DFT results

Compound, Symmetry, System, Method, Isotropic HFCC for ¹³C [MHz], Anisotropic ¹³C HFC A_aniso (A∥ = A_iso + 2A_aniso) [MHz], net spin within the atom's Voronoi cell [electrons]
4H-carborundum, -, "pair made of Ti on the Si site and Be on the Si site (Ti(Si)–Be(Si)), 4H polytype, charge -1, spin 1/2, on the hexagonal site of Si and the quasi-cubic site of Si, about C1 symmetry, nucleus: C with 4 Si at 1.88 to 1.90 Å, 2.96 Å from the atom with the most spin", DD-PBE0 on HSE06 geometries, 11.3, 4.65, 0.042
C, Fd-3m, "Ru on C's site, charge -1, spin 1/2, about C3v symmetry, nucleus: C with 4 C at 1.50 to 1.56 Å and 1 Ru at 2.47 Å, 2.47 Å from the atom with the most spin, mean of 3 alike", PBEsol on HSE06 geometries, -5.28, -0.87, 0.014